Calculations on a C atom (in a molecule with no bond to the surface; bonded to 3 H and O; one of 3 alike) of intact adsorbed PO(OMe)3 on α-cristobalite SiO2(101) with 4.9 single silanols per nm² (coverage 0.61 per nm²) with r2SCAN on r2SCAN+rVV10 geometries yield an initial-state Bader charge of C (no core hole) of 0.44 e, a Q_Bader of C (final state, incl. core-hole charge) of -0.57 e, an increase in the adsorbate's Bader electron population with the core hole (an overestimate of the charge transfer) of 0.05 and a max–min spread in initial-state C 1s chemical shifts among like atoms of 0.29 eV.

Calculations on a C atom (bonded to H and 2 C) of intact adsorbed hexafluoroacetylacetone (enol) on amorphous HfO2 with 6.7 F per nm² (coverage 0.84 per nm²) with r2SCAN on r2SCAN+rVV10 geometries (remark: one small patch, and a learned potential made the glass; the surface is metastable, as it has a lower form; a bond of the surface opens) yield an initial-state Bader charge of C (no core hole) of 0.10 e, a Q_Bader of C (final state, incl. core-hole charge) of -1.22 e and an increase in the adsorbate's Bader electron population with the core hole (an overestimate of the charge transfer) of 0.23.

With r2SCAN on r2SCAN+rVV10 geometries, we obtain for a C atom (bonded to N and 3 C; one of 2 alike) of intact adsorbed W(NtBu)2(NMe2)2 on amorphous Al2O3 with 7.2 OH per nm² (coverage 0.45 per nm²) (remark: one small patch, and a learned potential made the glass; the surface is metastable, as it has a lower form; at best metastable, as a reacted form is lower) an initial-state Bader charge of C (no core hole) of 0.47 e, a Q_Bader of C (final state, incl. core-hole charge) of -0.65 e, an increase in the adsorbate's Bader electron population with the core hole (an overestimate of the charge transfer) of 0.10 and a max–min spread in initial-state C 1s chemical shifts among like atoms of 0.28 eV.

With r2SCAN, we obtain for C on Si's site next to Ti on Si's site in beta-Si3N4 (P63/m) (charge 0, atom: C with 4 N at 1.47 to 1.55 Å, part of the defect) a ground-state partial charge on carbon from Bader analysis of 1.25 e.

With r2SCAN on r2SCAN+rVV10 geometries, we obtain for a C atom (bonded to H and 2 O, and to N of the surface) of intact adsorbed HCOOH on bare GaN (101̄0) substrate (coverage 1.01 × 10¹⁴ cm⁻²) (remark: at best metastable, as a reacted form is lower) an initial-state Bader charge of C (no core hole) of 1.41 e, a Q_Bader of C (final state, incl. core-hole charge) of 0.26 e and an increase in the adsorbate's Bader electron population with the core hole (an overestimate of the charge transfer) of 0.68.

Calculations on a C atom (in C2H6In; bonded to 3 H and In; one of 2 alike) of the adsorbed product of the step O-H* + InMe3 → O-InMe2* + CH4 on (0001) face of hexagonal-phase La₂O₃ after hydroxylation, with OH at an areal density of 10.0 nm⁻² (coverage 0.83 × 10¹⁴ cm⁻²) with r2SCAN on r2SCAN+rVV10 geometries (remark: one of several forms of this termination; the surface is metastable, as it has a lower form; the product may have lower forms; a little less sure, as it converged slowly) yield a Q_Bader of C (final state, incl. core-hole charge) of -1.20 e and an increase in the adsorbate's Bader electron population with the core hole (an overestimate of the charge transfer) of 0.17.

With r2SCAN on r2SCAN+rVV10 geometries, we obtain for a C atom (in C7H9Ru; bonded to 3 C and Ru) of the adsorbed product of the step Ru(EtCp)2 → Ru(EtCp)* + EtCp* on clean Ir(111) (coverage 0.98 × 10¹⁴ cm⁻²) (remark: the product may have lower forms) an initial-state Bader charge of C (no core hole) of -0.07 e, a Q_Bader of C (final state, incl. core-hole charge) of -1.19 e and an increase in the adsorbate's Bader electron population with the core hole (an overestimate of the charge transfer) of 0.88.

With r2SCAN on r2SCAN+rVV10 geometries, we obtain for a C atom (in C5MoO5; bonded to O, and to 3 Pd of the surface) of reacted Mo(CO)6 (split into C5MoO5 (on Pd) and CO (on Pd)) on clean Pd(111) (coverage 0.95 × 10¹⁴ cm⁻²) (remark: other products may be lower) an initial-state Bader charge of C (no core hole) of 0.78 e, a Q_Bader of C (final state, incl. core-hole charge) of 0.03 e and an increase in the adsorbate's Bader electron population with the core hole (an overestimate of the charge transfer) of 1.23.